Si (Fd-3m), cleavage through a sheet of S on Si sites in the (111) plane, 1.95 S per nm² or 1 per 4 primitive cells of the plane, neutral cell, cut between atomic planes 2.36 Å apart | r2SCAN | cleavage stress σ at an opening of 2.2 Å (unrelaxed) 2.15 GPa
cubic copper (Fm$\bar{3}$m), (111) cleavage through a layer of substitutional Fe on Cu sites, Fe areal density 4.52 nm⁻², i.e. 1 per 4 in-plane primitive cells, uncharged cell, interlayer spacing 2.06 Å at the cut | r2SCAN | cleavage stress σ at an opening of 2.2 Å (unrelaxed) 4.16 GPa
cubic aluminum (Fm$\bar{3}$m), (111) cleavage through a layer of substitutional Y on Al sites, Y areal density 3.63 nm⁻², i.e. 1 per 4 in-plane primitive cells, uncharged cell, interlayer spacing 2.30 Å at the cut | r2SCAN | cleavage stress σ at an opening of 2.2 Å (unrelaxed) 2.56 GPa